First-principles data

When MgZnGeSiP₄ in I4̄ is calculated with HSE (remark: doubtful: it includes the strain energy of another functional's geometry), the mixing energy relative to Zn₂GeSiP₄ and Mg₂GeSiP₄ in the I4̄ structure is 13.76 meV atom⁻¹.